Simulation summary

PbSn2Te2Se [C2] was studied in HSE, where its theoretical VBM–CBM gap equals 0.43 eV.
Within LDA, Mg3Rh2Cu [P4/mmm] is found to have a theoretical VBM–CBM gap of 0.00 eV.
Within HSE, SrTiP2O8 [C2/m] is found to have a theoretical VBM–CBM gap of 4.35 eV. In experiments on SrTiP2O8 (phase not stated), the optical gap is 3.6 eV (UV absorption edge, UV-Vis absorption).
Within r2SCAN50, InAl2BN4 [P-42m] (under 2.5 GPa) is found to have a theoretical VBM–CBM gap of 6.33 eV.
Within GGA-PBEsol, Li2CdSiSe2STe [Cm] (under biaxial strain of +2.4% in the (001) plane) is found to have a theoretical VBM–CBM gap of 1.39 eV.
MoTaW4 [Cmmm] was studied in LDA (VWN), where its theoretical VBM–CBM gap equals 0.00 eV.
GaAl4P5 [I-4m2] was studied in TPSS, where its theoretical VBM–CBM gap equals 1.64 eV.
Within r²SCAN, Nb2AlC [R3m] is found to have a theoretical VBM–CBM gap of 0.00 eV. As measured, Nb2AlC (MAX phase, P63/mmc) has a band gap of 0 eV (a metal, no gap).
AuAg [I41/amd] was studied in r2SCAN+SOC, where its theoretical VBM–CBM gap equals 0.00 eV.
BaMg3La2 [P4/mmm] (-4.5% strain applied along the [110] axis) was studied in r²SCAN, where its theoretical VBM–CBM gap equals 0.00 eV.
Within DSH, PdSO4 [C2/c] is found to have a theoretical VBM–CBM gap of 5.47 eV.
Mg2CuAgAl2 [C2/m] was studied in WC, where its theoretical VBM–CBM gap equals 0.00 eV.